Formula	Symmetry	Case	Method	Remark	Pairing energy (isolated defects minus complex) for Fermi level at the host's own trapped hole's level [eV]
monoclinic HfO2	P21/c	C on O's site next to Lu on Hf's site	HSE06	the host may rearrange around C_O–Lu_Hf(+5); C_O–Lu_Hf(+5) may not be converged; the host may rearrange around C_O(+6); C_O(+6) may not be converged	1.00